1. ordered NbW$_{0.5}$Mo$_{0.5}$(110) surface in Fm$\bar{3}$m, No. 225, 6.8 Å thick film: DFT (LDA) near-Fermi-level density of states (DOS, window half-width ≈ 0.2 eV) 1.125 states/eV per atom
2. ZrIr2Si, (001) film, about 10 Å thick (on the ordered crystal's own axes): DFT-r2SCAN computed VBM–CBM gap 0.00 eV